Computed values

According to r2SCAN meta-GGA, SnGeSeTe in R3m (+3% biaxial strain in the (0001) plane, other dimensions held) has an energy relative to the unstrained cell of 15.58 meV/atom and a mean in-plane stress, positive in tension of 2.766 GPa. According to PBEsol+D3(BJ), tetragonal barium peroxide in I4/mmm (uniaxial strain ∥ [110]: -1.5%) has an energy relative to the unstrained cell of 2.002 meV/atom and a uniaxial stress, positive in tension of -2.580 GPa. At the PET-OMAD-S (machine-learned potential) level, GeSi3 in R3m (-0.8% biaxial strain in the (0001) plane) shows an energy relative to the unstrained cell of 1.512 meV/atom and a mean in-plane stress, positive in tension of -1.492 GPa. At the SevenNet-0 (machine-learned potential) level, Ba2ScBiO6 in R-3 (+2% biaxial strain in the (0001) plane) shows an energy relative to the unstrained cell of 8.261 meV/atom and a mean in-plane stress, positive in tension of 4.245 GPa. According to PET-MAD-S 1.6 (machine-learned potential), zinc-blende SiGe ([001]–[110] shear strain: +1.2%) has an energy relative to the unstrained cell of 0.542 meV/atom and a shear stress of 0.689 GPa. According to vdW-DF-cx, hexagonal lanthana (uniaxial strain ∥ [11̄00]: +2%) has an energy relative to the unstrained cell of 2.121 meV/atom and a uniaxial stress, positive in tension of 2.064 GPa. According to MACE-MPA-0 (machine-learned potential), Ti₂AlN MAX phase (uniaxial strain ∥ [11̄00]: -1%) has an energy relative to the unstrained cell of 1.108 meV/atom and a uniaxial stress, positive in tension of -2.690 GPa. According to DFT (PBEsol), rock-salt barium oxide (+1% isotropic strain within the (110) plane) has an energy relative to the unstrained cell of 1.659 meV/atom and a mean in-plane stress, positive in tension of 1.355 GPa. According to GFN1-xTB (tight binding), 3R-tungsten disulfide (+1.5% isotropic strain within the (0001) plane) (remark: doubtful: it relaxed to a cell whose proportions differ from the given one's by over 8%) has an energy relative to the unstrained cell of 5.598 meV/atom and a mean in-plane stress, positive in tension of 3.431 GPa. According to r2SCAN meta-GGA, PtCoO2 in R-3m (-1.5% biaxial strain in the (10-10) plane) has an energy relative to the unstrained cell of 8.742 meV/atom and a mean in-plane stress, positive in tension of -9.365 GPa. According to rVV10, HfTi4S10 in C2/m (+1.6% biaxial strain in the (001) plane, other dimensions held) has an energy relative to the unstrained cell of 4.399 meV/atom and a mean in-plane stress, positive in tension of 2.098 GPa. According to r2SCAN meta-GGA, orthorhombic Mg₃ZnO₄ in Pmmm (uniaxial ε_[010] = -3%, ε⊥ = 0) has an energy relative to the unstrained cell of 9.407 meV/atom and a uniaxial stress, positive in tension of -10.98 GPa. At the DFT-LDA level, calcite CaCO3 in R-3c (+2.25% biaxial strain in the (10-10) plane) shows an energy relative to the unstrained cell of 4.203 meV/atom and a mean in-plane stress, positive in tension of 2.572 GPa. At the MACE-MPA-0 (machine-learned potential) level, rhombohedral SiGe₃ in R3m (+1.5% isotropic strain within the (0001) plane) shows an energy relative to the unstrained cell of 5.080 meV/atom and a mean in-plane stress, positive in tension of 2.332 GPa. At the SevenNet-l3i5 (machine-learned potential) level, Ni5AuSn6 in R-3 (-2.25% biaxial strain in the (0001) plane) shows an energy relative to the unstrained cell of 8.872 meV/atom and a mean in-plane stress, positive in tension of -3.392 GPa. At the SevenNet-0 (machine-learned potential) level, monoclinic La₄S₂TeSeH₄ in C2/m (-1.5% isotropic strain within the (010) plane) shows an energy relative to the unstrained cell of 3.558 meV/atom and a mean in-plane stress, positive in tension of -1.969 GPa. At the rigid-ion Morse (force field) level, TiGeO4 in I-4m2 (+2.4% biaxial strain in the (001) plane) shows an energy relative to the unstrained cell of 12.57 meV/atom and a mean in-plane stress, positive in tension of 7.577 GPa. At the r2SCAN+D3(BJ) level, triclinic CuAgAl₂C₂O₂Cl₈ in P1 (uniaxial strain ∥ [010]: +1.5%) shows an energy relative to the unstrained cell of 0.464 meV/atom and a uniaxial stress, positive in tension of 0.410 GPa. According to DFT-LDA, MgCdTe2 in P-4m2 (-1.5% biaxial strain in the (001) plane) has an energy relative to the unstrained cell of 1.884 meV/atom and a mean in-plane stress, positive in tension of -0.628 GPa. At the r2SCAN meta-GGA level, tetragonal Ga₃P₂Sb in I4̄m2 (+0.8% isotropic strain within the (001) plane) shows an energy relative to the unstrained cell of 1.052 meV/atom and a mean in-plane stress, positive in tension of 0.992 GPa. At the rVV10 level, rhombohedral As₂SSe₂ in R3̄m (-3% isotropic strain within the (0001) plane) shows an energy relative to the unstrained cell of 16.44 meV/atom and a mean in-plane stress, positive in tension of -3.923 GPa. According to PET-MAD-S 1.6 (machine-learned potential), rock-salt indium arsenide (uniaxial strain ∥ [110]: -4.5%) has an energy relative to the unstrained cell of 10.64 meV/atom and a uniaxial stress, positive in tension of -3.499 GPa. According to DFT (PBEsol), Ti2Ge5C7 in R3m (+1.2% biaxial strain in the (0001) plane) has an energy relative to the unstrained cell of 4.381 meV/atom and a mean in-plane stress, positive in tension of 4.687 GPa. According to DFT (PBEsol), Al4NAs3 in Amm2 (+3% biaxial strain in the (010) plane, other dimensions held) has an energy relative to the unstrained cell of 18.31 meV/atom and a mean in-plane stress, positive in tension of 4.839 GPa.